| Crystal | Space group | Method | G_VRH [GPa] | VRH Young's modulus [GPa] | Elastic stiffness coefficient c11 [GPa] | Elastic stiffness coefficient c12 [GPa] | Elastic stiffness coefficient c13 [GPa] | Elastic stiffness coefficient c33 [GPa] |
|---|---|---|---|---|---|---|---|---|
| LuInN₂ | I4₁/amd | PET-OMAD-S (machine-learned potential) | 112.6 | 269.6 | 231.5 | 63.38 | 119.5 | 308.6 |
| Na₂Li₂SSe | P4mm | PET-OMat-S (machine-learned potential) | 22.67 | 55.08 | 71.10 | 6.06 | 19.01 | 59.46 |
| Be₃MgS₃Se | P3m1 | SevenNet-0+D3(BJ) (machine-learned potential) | 32.19 | 84.40 | 119.2 | 49.61 | 44.83 | 156.4 |
| In₃PAs₂ | I4̄m2 | PET-MAD-S 1.6 (machine-learned potential) | 25.74 | 67.36 | 99.16 | 28.31 | 47.95 | 80.41 |